First-principles data

anatase TiO2 (I41/amd) with Cl on 3.12% of the O sites (1.8×10²¹ cm⁻³), periodic array of neutral dopants, at the undoped r2SCAN lattice, site symmetry m by DFT-r2SCAN (remark: not checked against measurements) => mean NN distance dNN of Cl 2.356 angstrom, smallest interatomic separation between Cl and its nearest neighbors (NN) 2.274 angstrom, longest Cl nearest-neighbor bond length 2.520 angstrom, off-centre displacement of chlorine 0.86 angstrom, average bond length of the replaced host atom before doping 1.951 angstrom, direction-averaged linear strain of the lattice at zero stress 0.469 %